[HISS] Mg3InHf4Co6 (space group Pm): theoretical band gap = 0.00 eV
[HISS] Fe4ZnGa3 (space group R-3m), -1.6% uniaxial strain along [1-100]: magnetic moment = 1.28 μB per atom